Calculations on Al<sub>8</sub>Ge (space group I4/mmm, no. 139) with HSE06 (remark: doubtful) yield a DOS within ~0.4 eV of E<sub>F</sub> of 0.332 states/eV per atom.
With PBEsol, we obtain for ordered V<sub>3</sub>W<sub>0.5</sub>Mo<sub>0.5</sub> (space group P4/mmm, no. 123) a DOS within ~0.4 eV of E<sub>F</sub> of 1.361 states/eV per atom.
Calculations on a neutral selenium vacancy (V<sub>Se</sub>) (site 2 of 2) in Ni<sub>3</sub>PdSe<sub>6</sub> (space group R3, no. 146) (periodic cell with 30 atoms) with HSE12s yield a DOS within ~0.4 eV of E<sub>F</sub> of 0.385 states/eV per atom.
Calculations on Zn substituting for Fe in FeB (space group Cmcm) (1 in 12) with v2-sregTM yield a DOS within ~0.4 eV of E<sub>F</sub> of 0.570 states/eV per atom, an electron spin polarization in an energy window around E<sub>F</sub> of -36.00 %, a total spin magnetic moment of the cell of 10.04 μB and a largest atomic spin magnetic moment of 1.192 μB.